Computed values

When VPtS4 (vanadium platinum sulfide) [P2/m] is calculated with RPBE, the magnetic moment is 0.2 Bohr magnetons per atom.
When La2MnO4 (lanthanum manganese oxide) [P42/ncm] is calculated with DFT-r2SCAN, the magnetic moment is 0.0 Bohr magnetons per atom.
We ran DFT-r2SCAN on VTaSe4 (vanadium tantalum selenide) [P-6m2] (+1.6% biaxial strain in (0001), no Poisson relaxation) and found that its magnetic moment is 0.2 Bohr magnetons per atom.
When ordered MnGa0.5Al0.5Ge [P4mm] (-2.4% biaxial strain in (110), no Poisson relaxation) is calculated with DFT (LDA), the magnetic moment is 0.5 Bohr magnetons per atom.